Simulation summary

LAK run on CsRb2K3TeS2Se3 (P1) (remark: doubtful: it includes the strain energy of another functional's geometry) finished: mixing enthalpy with respect to R3 Rb3K3TeS2Se3 and R3 Cs3K3TeS2Se3 = 2.322 meV/atom